Simulation summary

Bi2AsS (R-3m) was studied in PBEsol, where its volume equals 25 Å³ per atom.